{"formula": "α-quartz SiO2", "sg": "P3221, No. 154", "case": "H–vacancy defect pair (H_i–V_Si), charge -2, spin 1/2, about C1 symmetry, nucleus: H with 1 O at 1.07 Å, part of the defect, 2.52 Å from the atom with the most spin", "xc": "PBEsol on HSE06 geometries", "¹H isotropic hyperfine coupling constant [MHz]": 0.04, "axial component b of the ¹H hyperfine tensor (with A∥ = a + 2b) [MHz]": 3.91, "spin-up minus spin-down electron count in the atom's Voronoi cell [electrons]": 0.002}
{"formula": "InGaZnO4 (amorphous, low density, 4.75 g/cm³)", "case": "O atom (bonded to 2 Ga and 2 Zn at 1.89 to 2.08 Å), defect-free quenched configuration #7", "xc": "r²SCAN with semicore states", "remark": "such values missed their lab check; a learned potential made the glass", "¹⁷O quadrupolar coupling constant C_Q [MHz]": -2.98}
{"formula": "Hf0.5Zr0.5O2/SiO2 on a (001)-oriented silicon substrate", "case": "Zr atom (bonded to 6 O at 1.97 to 2.21 Å; 4.9 Å into the amorphous Hf0.5Zr0.5O2 from the SiO2/Hf0.5Zr0.5O2 interface nearest the channel's upper face) in a stack", "xc": "HSE", "remark": "one small model of the interface", "ground-state intrinsic atomic orbital (IAO) charge on the zirconium atom [e]": 1.60}
{"formula": "otherwise H-terminated 4H-SiC(0001)", "case": "reaction CH3* + H* → CH2* + H2(g) (elimination from an adsorbed fragment; the group's H leaves with the other site's H, and its C atom bonds to that site) at two neighbouring top atoms (Si-CH3 and Si-H), simulation cell of area 0.98 nm²", "xc": "HSE06-D3(BJ)//r²SCAN+rVV10 with a ωB97M-V cluster correction", "remark": "not checked against measurements", "E(separated products) − E(initial state) [eV]": 2.77, "reaction energy (to the adsorbed products, before desorption) [eV]": 2.71, "desorption energy E_des of the gaseous product [eV]": 0.06}
{"formula": "PF on the (111) surface of iridium", "xc": "optB88-vdW//rev-vdW-DF2", "remark": "the same calculation in rev-vdW-DF2 missed its lab check", "formation energy E_f with respect to gaseous HF, PH3 and H2 [eV]": -2.61}
{"formula": "Br⁻ + WO2Br dissociation channel of isolated WO2Br2⁻", "xc": "ωB97M-V//ωB97X-D3(BJ)", "remark": "not checked against measurements", "fragmentation energy at 0 K [eV]": 3.03}
{"formula": "gaseous MoMeF", "case": "name: fluoro(methyl)molybdenum", "xc": "ωB97M-V//ωB97X-D3(BJ)", "remark": "a ground state's spin is unsure", "anion relaxation energy (E_relaxed − E_neutral geometry) [eV]": -0.18}
{"formula": "gas-phase reaction SiMe3(O2CH) → SiMe3 + O2CH", "xc": "PBE0-D3(BJ)", "minimum Si-O distance to the leaving ligand in the reactant [Å]": 1.715, "longest silicon-oxygen distance to the departing ligand in the reactant [Å]": 2.983, "total Wiberg-Mayer bond order to the leaving ligand": 0.68, "compliance-based force constant of the bond that breaks [N/m]": 318, "net Bader charge on the leaving group in the reactant [e]": -0.86, "bond snapping energy (electronic, unrelaxed fragments) [kJ/mol]": 523}
{"formula": "non-crystalline Al2O3 with 7.2 surface OH groups per square nanometer", "case": "HfCl4 adsorbed on a full inhibitor layer of butylphosphonic acid (bound by BuPO3H2 + OH* → PC4H10O3* + H2O; 5.4 per nm²), surface cell area 1.11 nm², p = 10 Pa", "xc": "transition-state theory on r²SCAN+rVV10", "remark": "not checked against measurements; one patch of a glass that a learned potential made; the reference layer relaxed to a lower form; the slab has a lower form; with estimated vibrations", "log10 θ_mol,eq (fractional, non-reactive) at 250 °C": -9.5}
{"formula": "clean Ru(0001)", "case": "reaction Hf(OtBu)4 → Hf(OtBu)3* + OtBu* (Hf(OtBu)4 = tetrakis(tert-butoxo)hafnium) at a full inhibitor layer of 3-hexyne (bound by hexyne → C6H9* + ½ H2; 3.2 per nm²), surface cell area 1.57 nm², p = 10 Pa", "xc": "transition-state theory on rev-vdW-DF2//r²SCAN+rVV10", "remark": "not checked against measurements; from a constrained structure, not a true saddle; the final products' energy is unknown; the inhibitors move aside, over an unknown barrier; with estimated vibrations", "log10 of the net turnover frequency in s⁻¹ at 150 °C, neglecting competing reactions": -61.4, "log10 of the net turnover frequency in s⁻¹ at 250 °C, neglecting competing reactions": -50.7, "log10 of the net turnover frequency in s⁻¹ at 350 °C, neglecting competing reactions": -43.3}
{"formula": "rearranged NH2- and NH-terminated amorphous Si3N4 surface at an adsorbed HCl coverage of 3.4 nm⁻²", "case": "cell area 1.16 nm²", "xc": "r²SCAN+rVV10", "remark": "a rebuilt layer, which a real surface needn't reach; one patch of a glass that a learned potential made", "q_Si from Bader analysis before modification, averaged over surface Si that will bond to 1 added Cl [e]": 3.20, "mean atoms-in-molecules (AIM) Bader charge after the modification for surface Si having 1 added Cl in its coordination shell [e]": 3.18, "avg. Si-N back bond length, surface before modification, intact bonds, surface Si with 1 added Cl [Å]": 1.725, "mean d(Si–N) of intact back bonds, post-modification, surface Si with 1 added Cl [Å]": 1.709}
{"formula": "NiSi", "sg": "Pnma, No. 62", "case": "B hopping between interstitial positions, highest-lying saddle-point configuration for boron migration in the [100] direction, with 3 Si and 3 Ni beside the migrating atom", "xc": "r²SCAN", "remark": "rough, from a coarse k-mesh", "relaxation volume ΔV_rel [Å3]": 9.4}